{"compound": "rutile GeO2", "space_group": "P42/mnm", "system": "Si-vacancy pair (Si_Ge–V_Ge), charge -2, spin 1, about C1 symmetry, nucleus: O with 3 Ge at 1.88 to 1.93 Å, 2.48 Å from the atom with the most spin", "method": "r2SCAN on HSE06 geometries", "remark": "in a test radical the isotropic part was over 25% off the all-electron value", "¹⁷O hyperfine coupling (Axx + Ayy + Azz)/3 [MHz]": -8.78, "electron–nuclear dipolar coupling constant T for ¹⁷O (A∥ = A_iso + 2T) [MHz]": -7.60}
{"compound": "amorphous InGaZnO_x (In/Ga/Zn molar ratio 5/1/3)", "system": "O atom (bonded to 1 In, 1 Ga and 2 Zn; 3.36 Å from the defect) at an O vacancy holding one H (charge +1; as H on metal; the missing O was bonded to 2 In and 2 Zn; nearest metals Zn at 1.9 Å, Zn at 2.0 Å, In at 2.2 Å, In at 2.4 Å and Ga at 3.3 Å)", "method": "LAK on r2SCAN geometries", "remark": "such values missed their lab check; a learned potential made the glass", "¹⁷O quadrupolar coupling constant C_Q [MHz]": -1.20}
{"compound": "Si(001)-2×1 surface terminated by a top layer of Ge, otherwise free of adsorbates", "system": "reaction SnH2* → SnH* + H* (decomposition of an adsorbed fragment; the group's H moves to a surface Ge atom that is two bonds from its site) bridging the two atoms of one dimer (Ge and Ge), 2.36 nm² supercell", "method": "HSE06-D3(BJ)//r2SCAN+rVV10", "remark": "not checked against measurements", "energy change of the reaction [eV]": -0.46}
{"compound": "4H-SiC", "system": "Si-vacancy pair (Si_C–V_C), ground-state configuration in each charge state", "method": "HSE06", "remark": "not checked against measurements", "formation energy change ΔE_form of the defect in charge state 0 for a -1.5% hydrostatic change in cell volume [meV]": 266, "formation energy change ΔE_form of the defect in charge state 0 for a +1.5% hydrostatic change in cell volume [meV]": -270, "formation energy at -2% (001) biaxial strain relative to the unstrained crystal, q = 0 [meV]": 658, "formation energy at +2% (001) biaxial strain relative to the unstrained crystal, q = 0 [meV]": -765, "formation enthalpy change of the defect in charge state 0 with uniaxial loading along [100] to -1% strain, preferred orientation [meV]": -12, "formation enthalpy change of the defect in charge state 0 with uniaxial loading along [100] to +1% strain, preferred orientation [meV]": -219}
{"compound": "hydroxylated wurtzite ZnO(0001) (5.6 bridging OH/nm²)", "system": "surface Zn atom (bonded to 3 O, and to N of the adsorbate; 1.2 Å below the adsorbate-free surface's top heavy atom) beside the adsorbed product of the step O-SnMe(NMe2)2* + H2O → O-SnMe(NMe2)(OH)* + HNMe2 (earlier: SnMe(NMe2)3 binds at O-H and loses NMe2 as HNMe2), adsorbate coverage of 0.92 per nm²", "method": "r2SCAN ΔSCF on r2SCAN+rVV10 geometries", "remark": "its lab check passed, but had no case like this; the slab has an unscreened polarization field; the slab's own field lowers the top's lines by roughly 0.2 eV against the substrate's; its calibration, in a metal, may not carry over; the product may have lower forms", "Zn 2p3/2 BE (vs. E_vac of the adsorbate-free surface, one-point calibration to experiment) [eV]": 1024.32}
{"compound": "pristine (001) facet of C54-type TiSi2", "system": "F atom (in CF; bonded to C) of reacted CF2 (split into CF (on Si and Ti) and F (on Ti)), adsorbate coverage of 0.64 per nm²", "method": "r2SCAN+rVV10", "remark": "the thin slab distorts; the surface is metastable, as it has a lower form; other products may be lower", "F–C bond length [Å]": 1.40, "height above the topmost non-hydrogen atom of the adsorbate-free surface [Å]": 2.3}
{"compound": "Pca21 Hf0.5Zr0.5O2 with N replacing 1.56% of the anions and F replacing 1.56% of the anions", "system": "unstressed, a single quasi-random Hf16Zr16O62NF supercell, uniform P reversal in which polar and spacer layers trade places", "method": "r2SCAN", "remark": "the same calculation in r2SCAN+rVV10 missed its lab check; another path to the same state is lower; real films switch at far lower fields", "Ec,int from the path's maximum slope, forward direction [MV/cm]": 14.9, "backward intrinsic coercive field (maximum-slope estimate from the switching path) [MV/cm]": 11.1}
{"compound": "MgO", "system": "Ga substituting for Mg (Ga_Mg), charge 0, spin 1/2, about Oh symmetry, nucleus: Ga with 6 O at 2.16 to 2.19 Å, part of the defect and with the most spin", "method": "HSE06", "remark": "this charge is never the stable one", "nuclear quadrupole coupling constant (NQCC) of gallium-69 [MHz]": 0.00, "local spin population from Voronoi analysis [electrons]": 0.383, "s contribution to the site's PAW-sphere spin magnetisation [electrons]": 0.391, "Np↑ − Np↓ in the atom's PAW sphere [electrons]": 0.007, "d-orbital spin population in the atom's PAW sphere [electrons]": -0.003}
{"compound": "(Mg, Sn)-codoped w-GaN with Mg on 12.5% and Sn on 12.5% of cation sites", "system": "fully relaxed, single Ga36Mg6Sn6N48 SQS", "method": "PBEsol", "remark": "not checked against measurements", "unit-cell parameter a [Å]": 3.247, "c-axis lattice parameter [Å]": 5.256}
{"compound": "Pd2Al3", "space_group": "P-3m1", "system": "freestanding 1.9 nm (10-10) film, 16 atomic layers, Al-terminated on both sides, T = 300 K, transport along [1-210]", "method": "PBEsol + non-self-consistent spin-orbit coupling on rescaled r2SCAN geometries", "remark": "not checked against measurements", "ballistic Landauer conductance per unit width at μ − EF = -0.2 eV [G₀/nm]": 11.8, "ballistic Landauer conductance per unit width at μ − EF = -0.1 eV [G₀/nm]": 11.7, "ballistic Landauer conductance per unit width at μ − EF = +0.1 eV [G₀/nm]": 11.2, "ballistic Landauer conductance per unit width at μ − EF = +0.2 eV [G₀/nm]": 13.2}
{"compound": "β-Ga2O3", "space_group": "C2/m", "system": "interstitial H next to interstitial O, net spin 1 μB at charge 0 and 0 μB at charge -1, in a metastable form at charge -1", "method": "HISS", "remark": "one charge is never the lowest (negative U); the host also self-traps holes; such values missed their lab check", "vertical PL energy, valence band hole captured by the defect at q = -1 [eV]": 1.08, "E_opt (vertical), hole photoionization to the valence band from charge 0 [eV]": 5.32}
{"compound": "amorphous In-Zn oxide (In:Zn = 2:1)", "system": "In atom (neighbours O at 2.10, 2.12, 2.17 and 2.32 Å; H at 1.77 Å; nearest metal In at 2.98 Å; 1.77 Å from the defect) at an O vacancy with one H 2.8 Å away (charge -1; as H on metal; the missing O was bonded to 3 In; the metals nearest to the vacant site are In at 1.4 Å, Zn at 2.0 Å, Zn at 2.4 Å, In at 2.5 Å and Zn at 3.2 Å)", "method": "r2SCAN", "remark": "such values missed their lab check, which had only other elements; a learned potential made the glass; the structure isn't a minimum in HSE06; it may ionize in a larger cell; metals trap two of the electrons, and in HSE06 such forms are almost never as stable as charge +1", "quadrupole coupling constant C_Q of ¹¹⁵In [MHz]": -346, "ηQ": 0.04}
{"compound": "Si(111) terminated with 1 ML H (one per top Si atom) and carrying an extra 10.4 H/nm²", "system": "reaction 1/2 H2(g) → H(surface), 1.15 nm² surface cell", "method": "HSE06//r2SCAN+rVV10", "remark": "r2SCAN+rVV10 missed its lab check on metals; a rebuilt layer, which a real surface needn't reach", "avg. reaction energy, initial coverage 6.9 nm⁻², final coverage as stated [eV]": -0.05}
{"compound": "cubic diamond (C)", "system": "Be-Ge pair (Be_C–Ge_C), ground-state configuration in each charge state", "method": "DD-r2SCAN", "charge-state transition level (0/−1) referenced to the VBM [eV]": 3.75, "pressure coefficient of the energy separation from the VBM up to the (0/-1) level [meV/GPa]": 14, "d(EC − ET)/dp, 0/-1 level [meV/GPa]": -8}
{"compound": "Cu", "space_group": "Fm-3m", "system": "randomly distributed substitutional Mn on Cu sites, 2.9 defects per 100 lattice sites, initialized ferromagnetically, no phonons, orientationally averaged, Mott two-current model without spin mixing", "method": "r2SCAN + Kubo-Greenwood on PBEsol geometries", "remark": "over 15% unsure, as the sampled cells differ; spin mixing could raise it severalfold; functionals differ widely on it; from only two cells; this functional tends to overestimate metals' moments", "residual (zero-temperature) resistivity [uOhm cm]": 0.75, "residual resistivity per unit defect concentration [μΩ cm per % of sites]": 0.26}
{"compound": "thermal ALD of Rh on Rh(100) from Rh(C2H4)2(acac), then O3, then H2", "system": "doses: 10 Pa for 2 s then 100 Pa for 10 s then 100 Pa for 10 s, with 5 s purges, acac: acetylacetonate", "method": "a mean-field microkinetic model on r2SCAN+rVV10//rev-vdW-DF2 (worse than guessing on published processes)", "remark": "this model missed its lab check; the model has no sink for the precursor's carbon, so any that stays limits growth; saturation is unsure, as dense layers rebuild the surface", "low-temperature edge of the ALD window for temperatures scanned from 50 to 400 °C [°C]": 75}
{"compound": "HfZrO4", "space_group": "Pc", "system": "F-Y pair (F_O–Y_Zr), polar orthorhombic phase, Hf and Zr in alternate (001) planes, charge 0, on the O site with 2 Zr at 2.04 to 2.16 Å and 1 Hf at 2.13 Å, atom: Y with 6 O at 2.19 to 2.34 Å and 1 F at 2.20 Å, part of the defect", "method": "r2SCAN ΔSCF", "remark": "such values missed their lab check, which had only other elements", "Y 3d BE shift referenced to the yttrium-on-hafnium defect with charge -1 [eV]": 0.48, "initial-state contribution to the Y 3d core-level shift relative to substitutional Y on the Hf site in charge state -1 [eV]": 0.43, "final-state contribution to the Y 3d core-level shift relative to Y on the Hf site in charge state -1 [eV]": 0.05}
{"compound": "C on O's site with added H near the interface of amorphous Al2O3 on bixbyite In2O3(001)", "system": "6.2 Å into the bixbyite In2O3 from interface 1", "method": "HSE06", "remark": "one site in one model; a metastable level; includes a wider rearrangement of the stack; an unsure charge correction; this method missed its lab check", "ε(+4/+3) relative to the valence band maximum of bixbyite In2O3 [eV]": 1.12}
{"compound": "silylation channel of the gas-phase HfF4 + SiHCl3 reaction leading to Hf(SiCl3)F3 + HF", "method": "ωB97X-D3(BJ)", "remark": "an atom bridges the metal and another atom in the product", "entropy of reaction at 298 K and 1 bar [J/(mol K)]": -1.4, "reaction zero-point energy change ΔE_ZPE [kJ mol⁻¹]": -2.6}
{"compound": "tetragonal BaTiO3", "space_group": "P4mm", "system": "Pb substituting for Ti (Pb_Ti)", "method": "DD-RSH-CAM", "remark": "the perfect host is probably unstable at 0 K; spin-orbit coupling matters here, and is left out", "charge-state transition level (0/−2) referenced to the VBM [eV]": 2.99, "charge-state transition level (0/−2) under the CBM [eV]": 1.33}
{"compound": "aqueous HO2⁻ etch step that breaks the Si-O bond of the SiO2 model cluster Si(OSiH3)(OH)2-OH but not the etchant's O-O bond", "system": "explicit solvation by 3 further H2O, 1 mol dm⁻³ etchant, by an associative mechanism", "method": "PBE0-D3(BJ)/SMD//B3LYP-D4", "remark": "this method missed its lab check; the change with temperature is unreliable", "log₁₀(k_TST/s⁻¹) per bond (80 °C, [etchant] = 1 M)": 1.3}
{"compound": "interstitial F in amorphous In-Ga-Zn oxide (In:Ga:Zn = 1:1:2)", "system": "at a site where it rests at charge -1 as a fluoride ion, with F bonded to Zn at 2.01 Å, In at 2.15 Å, Fermi level at the conduction band minimum, against ½F2", "method": "HSE06 (relaxed in HSE06)", "remark": "a learned potential made the glass; not checked against measurements; one site in one model; includes a lasting rearrangement of the glass", "formation energy at charge -1 [eV]": -3.59}
{"compound": "a regular Si atom (as a self-trapping site) near the interface of HfO2/SiO2 on Si(001) (model 2)", "system": "1.6 Å into the amorphous SiO2 from interface 3, the second interface of SiO2 with HfO2, at a site bonded to 4 O", "method": "TASK", "remark": "one site in one model; shallow levels aren't counted", "equilibrium charge state for any Fermi level position in the Si gap [e]": 0.00}
{"compound": "bare (111)-oriented platinum surface", "system": "ordered monolayer of the alkyne C10H18 (R-C≡CH → RCC* + ½ H2, R = octyl)", "method": "r2SCAN+rVV10 on rev-vdW-DF2 geometries", "remark": "this kind of calculation missed its lab check", "most favourable monolayer density in terms of energy per molecule (of 3.75, 4.28 and 5) [molecules/nm²]": 3.75}
{"compound": "non-crystalline Al2O3 layer over a non-crystalline InGa3Zn2O8 underlayer", "system": "Sn on Ga's site with added H (charge +2; 0.6 Å into the amorphous InGa3Zn2O8 from the interface; nearest its centre are O at 0.9 Å, Sn at 1.3 Å and H at 1.3 Å) in a stack", "method": "PBEsol on HSE06 geometries", "remark": "atoms' shifts narrowly missed their lab check; one small model of the interface; includes a wider rearrangement of the stack; an unsure alignment", "defect-induced O 1s BE shift in the initial-state approximation (one atom, 0.9 Å from the defect center) [eV]": 0.81, "defect-induced O 1s BE shift in the initial-state approximation (one atom, 2.0 Å from the defect center) [eV]": 0.22, "defect-induced O 1s BE shift in the initial-state approximation (one atom, 2.4 Å from the defect center) [eV]": 0.70, "defect-induced O 1s BE shift in the initial-state approximation (one atom, 2.5 Å from the defect center) [eV]": -0.16, "defect-induced Zn 2p BE shift in the initial-state approximation (one atom, 2.6 Å from the defect center) [eV]": 0.40, "defect-induced O 1s BE shift in the initial-state approximation (one atom, 2.8 Å from the defect center) [eV]": 0.81}
{"compound": "H/Ge(100)-(2×1) with H-Ge-Ge-H dimers", "system": "etch step (*Ge)2(*GeH)Ge• + Br2(g) → (*Ge)2(*GeH)GeBr + Br(g) (the dangling bond taking Br from Br2), 1.28 nm² surface cell", "method": "rev-vdW-DF2//r2SCAN+rVV10", "remark": "not checked against measurements; other bonds change too", "desorption energy of the gas-phase product [eV]": 1.33}
{"compound": "vapour-phase ligand metathesis SiH(N(CH3)2)3 + Si2H6 → SiH2(N(CH3)2)2 + CH3N(CH3)SiH2SiH3", "method": "ωB97X-D3(BJ)", "length of the reacting Si–N bond in the first reactant [Å]": 1.72, "Mayer bond order of the first reactant's reacting silicon–nitrogen bond": 1.14, "Si Hirshfeld charge (first reactant) [e]": 0.41, "R_Si–H (reacting bond in reactant 2) [Å]": 1.49, "second-reactant Mayer bond order for the Si–H bond that undergoes reaction": 0.95, "Hirshfeld stockholder charge on the Si atom where the second reactant reacts [e]": 0.2}
{"compound": "diffusion of the interstitial O along the Σ5 (210)[001] symmetric tilt grain boundary in L12 Al3Sc", "method": "r2SCAN", "remark": "not checked against measurements", "migration barrier along [001] [eV]": 0.73, "migration barrier along [1-20] [eV]": 0.80, "lowest-direction migration energy relative to bulk [eV]": 0.14, "migration barrier in the easiest direction minus the bulk's, plus the segregation energy [eV]": -0.59}
{"compound": "β-Si3N4(0001) with 6.0 NH2 and 6.0 NH per nm²", "system": "C atom (in C4H12N2Si; bonded to 3 H and N; one of 4 alike) of the adsorbed product of the step N-SiH(NMe2)2* + H → N-Si(NMe2)2* + H2 (earlier: SiH(NMe2)3 binds at N-H and loses NMe2 as HNMe2), coverage 0.67 per nm²", "method": "PBEsol ΔSCF on r2SCAN+rVV10 geometries", "remark": "not checked against measurements; the product may have lower forms", "C 1s core-electron binding energy shift (ΔCEBE) from C attached to 3 H and one N in gaseous (Me2N)3SiH [eV]": -1.20}
{"compound": "alpha-Al2O3", "system": "Y-O pair (Y_Al–O_i), charge +1, spin 1/2, about C1 symmetry, nucleus: O with 1 O at 1.32 Å, 1 Al at 1.79 Å and 1 Y at 2.45 Å, part of the defect and with the most spin", "method": "HSE06", "¹⁷O hyperfine coupling (Axx + Ayy + Azz)/3 [MHz]": -39.4, "electron–nuclear dipolar coupling constant T for ¹⁷O (A∥ = A_iso + 2T) [MHz]": -93.1, "¹⁷O quadrupolar coupling constant CQ [MHz]": 15.1, "quadrupolar asymmetry parameter ηQ": 0.82, "local spin population from Voronoi analysis [electrons]": 0.504, "s contribution to the site's PAW-sphere spin magnetisation [electrons]": 0.008}
{"compound": "gaseous Y(NEtMe)2(OH)", "system": "name: bis(ethylmethylamido)(hydroxo)yttrium", "method": "binary-encounter-Bethe (BEB) theory on G0W0 levels//ωB97X-D3(BJ)", "remark": "not checked against measurements", "total electron-impact ionization cross section at 50 eV [Å²]": 29.5, "total electron-impact ionization cross section at 70 eV [Å²]": 31.1, "total electron-impact ionization cross section at 100 eV [Å²]": 30.2, "total electron-impact ionization cross section at 200 eV [Å²]": 23.9, "total electron-impact ionization cross section at 500 eV [Å²]": 14.0, "total electron-impact ionization cross section at 1000 eV [Å²]": 8.48}
{"compound": "*CH3CH2I → *C2H5 + *I on Ru(0001) predosed with fluorine to 11.8 atoms nm⁻²", "system": "surface cell area 1.02 nm²", "method": "harmonic transition-state theory on r2SCAN+rVV10//rev-vdW-DF2", "remark": "the same calculation in rev-vdW-DF2 missed its lab check on clean surfaces' barriers; the layer rearranges into a higher form than its reference, and a lower one may exist; the barrier may be far too high, as the path may not begin at the reactant's lowest pose; only an estimate, as no saddle converged", "log10 kb (s⁻¹ per site, unit coverages) at 300 °C": -1.1}